Calculated properties

AuTe2S (space group P-1) / r²SCAN+rVV10 / layer-to-layer distance in the crystal: 8.09 Å / d_min (interlayer, atom to atom): 3.29 Å
double perovskite La₂ZnTiO₆, (001) surface, terminated by half a layer of La₂O₂, with 2 O, ZnTi, 2 O, La₂O₂ and 2 O beneath, from the bulk band edges / HSE06 / CBM depth below vacuum: 0.04 eV